DFT results

With vdW-DF, we obtain for NaLiZnO2 (space group P3m1) (-1.2% uniaxial strain along [0001]) a ΔE vs. the undeformed cell of 0.543 meV/atom and a uniaxial stress σ (positive in tension) of -1.236 GPa. Calculations on CdHg3S4 (space group R3m) (+2.4% uniaxial strain along [1-100]) with PET-OMAD-S+D3(BJ) (machine-learned potential) yield a ΔE vs. the undeformed cell of 1.786 meV/atom and a uniaxial stress σ (positive in tension) of 0.996 GPa. Calculations on Mn₂AlB₂ MAB phase (-1% uniaxial strain parallel to [001]) with CHGNet 0.3.0 (machine-learned potential) yield a ΔE vs. the undeformed cell of 0.235 meV/atom and a uniaxial stress σ (positive in tension) of -0.909 GPa. Calculations on TiTa₄Fe₅ (space group P4/mmm, No. 123) (biaxial ε∥ = -1.2%, (001) plane) with EAM (force field) yield a ΔE vs. the undeformed cell of 1.105 meV/atom and an average in-plane stress (tensile positive) of -1.004 GPa.